[r²SCAN] La4Ag3Au [P4/mmm], at 2 GPa: cell parameter a = 3.770 Å, lattice parameter c = 15.00 Å, ρ_calc = 8.381 g/cm^3, average nearest-neighbor distance ⟨dNN⟩ = 3.241 Å, shortest Au–X distance (X in the first shell) = 3.224 Å, longest center-to-vertex distance in the Au coordination polyhedron = 3.224 Å
[HSE06] wolframite-type ScTaO4: cell parameter a = 4.808 Å, lattice constant b = 5.694 Å, lattice parameter c = 5.116 Å, ρ_calc = 6.876 g/cm^3, average nearest-neighbor distance ⟨dNN⟩ = 1.953 Å, angle between the a and c axes of the conventional cell = 91.48 deg
[HSE06] Cs2CdClI3 [Immm]: cell parameter a = 5.478 Å, lattice constant b = 5.989 Å, lattice parameter c = 19.08 Å, ρ_calc = 4.215 g/cm^3, average nearest-neighbor distance ⟨dNN⟩ = 3.142 Å
[r²SCAN] CoAuCuBi3 [P-3m1], under biaxial strain of -2.4% in the (11-20) plane: cell parameter a = 4.292 Å, lattice parameter c = 15.68 Å, ρ_calc = 12.26 g/cm^3, average nearest-neighbor distance ⟨dNN⟩ = 2.641 Å, shortest Co–X distance (X in the first shell) = 2.481 Å, longest center-to-vertex distance in the Co coordination polyhedron = 2.782 Å
[GGA-PBEsol] MnFe2Al3 [Cmmm], pressure: 4 GPa: cell parameter a = 3.993 Å, lattice constant b = 12.06 Å, lattice parameter c = 2.895 Å, ρ_calc = 5.899 g/cm^3, average nearest-neighbor distance ⟨dNN⟩ = 2.443 Å, shortest Mn–X distance (X in the first shell) = 2.466 Å
[r²SCAN] Co4Ag3 [R-3m]: cell parameter a = 2.679 Å, lattice parameter c = 46.27 Å, ρ_calc = 9.691 g/cm^3, average nearest-neighbor distance ⟨dNN⟩ = 2.512 Å, shortest Ag–X distance (X in the first shell) = 2.679 Å, longest center-to-vertex distance in the Ag coordination polyhedron = 2.970 Å
[r²SCAN] MgIrZn2O6 [R3], pressure: 5 GPa: cell parameter a = 5.132 Å, lattice parameter c = 13.41 Å, ρ_calc = 7.220 g/cm^3, average nearest-neighbor distance ⟨dNN⟩ = 1.944 Å, shortest Ir–X distance (X in the first shell) = 1.928 Å, longest center-to-vertex distance in the Ir coordination polyhedron = 1.938 Å
[HSE06+D3] C3I3N3 [R-3c], pressure: 3 GPa: cell parameter a = 7.627 Å, lattice parameter c = 20.57 Å, ρ_calc = 4.411 g/cm^3, average nearest-neighbor distance ⟨dNN⟩ = 1.573 Å
[r²SCAN] FeB2 [Pmmn]: cell parameter a = 2.769 Å, lattice constant b = 4.389 Å, lattice parameter c = 3.742 Å, ρ_calc = 5.657 g/cm^3, average nearest-neighbor distance ⟨dNN⟩ = 1.876 Å
[GGA-PBEsol] Fe2Pd12ZnHg [I4/mmm], moments aligned ferromagnetically: cell parameter a = 5.486 Å, lattice parameter c = 15.40 Å, ρ_calc = 11.86 g/cm^3, average nearest-neighbor distance ⟨dNN⟩ = 2.689 Å
[GGA-PBEsol] MnGaAl2 [I4/mmm]: cell parameter a = 3.739 Å, lattice parameter c = 7.868 Å, ρ_calc = 5.393 g/cm^3, average nearest-neighbor distance ⟨dNN⟩ = 2.644 Å
[GGA-PBEsol] tetragonal CrB, pressure: 10 GPa: cell parameter a = 2.864 Å, lattice parameter c = 15.39 Å, ρ_calc = 6.608 g/cm^3, average nearest-neighbor distance ⟨dNN⟩ = 1.935 Å [measured: CrB (MoB type (low-temperature modification), I41/amd) at ambient pressure: a = 2.94, c = 15.72 Å; CrB (tetragonal, I41/amd) at ambient pressure: density = 6200 kg/m³]
[GGA-PBE] LaNiBC [P41]: cell parameter a = 3.947 Å, lattice parameter c = 14.86 Å
[HSE06+D3] Hf2SnS4Se2 [P3m1], pressure: 2 GPa: cell parameter a = 3.641 Å, lattice parameter c = 17.52 Å, ρ_calc = 6.288 g/cm^3, average nearest-neighbor distance ⟨dNN⟩ = 2.560 Å, shortest S–X distance (X in the first shell) = 2.520 Å, longest center-to-vertex distance in the S coordination polyhedron = 2.554 Å
[r²SCAN] Cd6LaSc [P4/mmm], -0.8% biaxial strain in the (001) plane: cell parameter a = 4.983 Å, lattice parameter c = 7.370 Å, ρ_calc = 7.787 g/cm^3, average nearest-neighbor distance ⟨dNN⟩ = 3.054 Å, shortest La–X distance (X in the first shell) = 3.196 Å, longest center-to-vertex distance in the La coordination polyhedron = 3.685 Å
[r²SCAN] Ga3BN3P [Cm], pressure: 9 GPa: cell parameter a = 11.74 Å, lattice constant b = 3.138 Å, lattice parameter c = 5.512 Å, ρ_calc = 5.402 g/cm^3, average nearest-neighbor distance ⟨dNN⟩ = 1.806 Å, shortest P–X distance (X in the first shell) = 1.912 Å